First-principles data

formula	symmetry	case	method	remark	result
Bi3S4(40-1)	C2/m	S-terminated, with Bi beneath	r2SCAN+rVV10	-	vacuum work function 4.4 eV
m-HfO2	-	point defect F_i	DFT-HSE06	the host may rearrange around F_i(0); F_i can rearrange into a lower defect	magnetic moment (q = 0) 1 μ_B